We ran r²SCAN with independent particles and HSE06's gap, where absorption reaches 1 per μm on Cd3 Mg1 P8 Si4 in Cc (gap: HSE06, wavelength: 589, thickness: 500) (remark: by direct transitions alone, 0.46 eV above the indirect gap) and found that its absorption onset (α = 1 μm⁻¹) is 2.86 eV. We ran G0W0@r²SCAN on Ca1 O2 in I4_1/acd (gap: G0W0) and found that its calculated smallest direct gap from G₀W₀, neglecting the electron–hole interaction is 6.47 eV. When a (02-21) slab of C2 Li1 N4 Na3 in R-3 is calculated with DFT (r2SCAN), the E_surf is 0.34 J/m2. We ran DFT (PBEsol) on Cu1 Lu1 Ni2 Zn2 in Cmmm and found that its ρ(300 K) is 9.3 μΩ cm. We ran r²SCAN with the gap of HSE06, with independent particles on Al1 Be4 P1 Se4 in Cmc2_1 and found that its n_max at 450 nm is 2.64. When Hf2 Hg1 O12 Sr3 Ti1 Zr1 in P1 (temperature: 300) is calculated with Boltzmann equation in PET-MAD, on a structure that the potential relaxed and DFT didn't, the fractional contribution of the wave-like channel to κph at room temperature from the BTE using a machine-learning potential (MLP) is 44.56 %, the four-phonon scattering rate normalized to the total rate for heat-carrying phonons at room temperature (BTE with MLP force constants) is 11.2 %, the phonon mean free path at which the normalized cumulative κL reaches 0.5 (BTE with an MLFF, T = 300 K) is 2.0 nm, the κph(300 K) along a from Boltzmann transport with a machine-learned force field is 1.56 W/m·K, the MLIP-based phonon thermal conductivity in the b direction at room temperature from Boltzmann transport theory is 1.57 W/m·K and the c-axis lattice thermal conductivity at room temperature from the Boltzmann transport equation with a machine-learned potential is 1.60 W/m·K. When Ge1 Ni3 O8 in R-3m (temperature: 300) is calculated with DFT (r2SCAN), the lattice thermal conductivity along the most conductive direction at room temperature (BTE, r2SCAN) is 61.42 W/m·K, the isotope-pure κph at room temperature, averaged over directions (BTE, r2SCAN) is 60.01 W/m·K, the four-phonon scattering fraction for heat-carrying modes at room temperature from the Boltzmann transport equation with r2SCAN is 2.0 %, the thermal-conductivity-weighted median phonon mean free path at room temperature from r2SCAN BTE calculations is 153.6 nm, the lattice contribution to the thermal conductivity along a at room temperature (Boltzmann transport, r2SCAN functional) is 53.30 W/m·K and the lattice thermal conductivity along the b axis at room temperature (BTE, r2SCAN) is 53.30 W/m·K. When Au1 Cu1 Si1 Te4 Zn1 in I-4 is calculated with hybrid DFT (HSE06), the calculated bandgap is 0.72 eV. We ran r²SCAN+D4 on a (10-11) slab of Al2 F24 Ge4 Hg9 in P-3 (remark: perhaps lowered by a distortion) and found that its E_surf is 0.35 J/m2. When As2 Be5 Se4 Si1 in P-4m2 (bands: hse06, direction: fastest, kelvin: 300, field: 100, length: 50) is calculated with ensemble Monte Carlo (on r²SCAN's valleys corrected by HSE06), the electron peak velocity v_peak is 1.61 10⁷ cm/s, the applied field needed to bring electrons to 90% of their highest drift velocity is 51 kV/cm, the electron drift velocity reduction from E_peak to 2E_peak is 15 %, the electron drift velocity under an applied field of 100 kV/cm is 1.60 10⁷ cm/s, the average electron energy at 100 kV/cm is 0.136 eV and the electron ⟨v⟩ over the first 50 nm travelled at F = 100 kV/cm is 1.70 10⁷ cm/s. We ran HSE06+D3 on As2 Se1 Te2 in R-3m and found that its calculated bandgap is 0.76 eV. Measurements on As2 Se1 Te2 (amorphous) find an optical gap of 1.2 eV (absorption gap extrapolated to 0 K). We ran DD-r²SCANH with spin-orbit coupling on KCu3Se2 in P-3m1 and found that its calculated bandgap is 2.25 eV.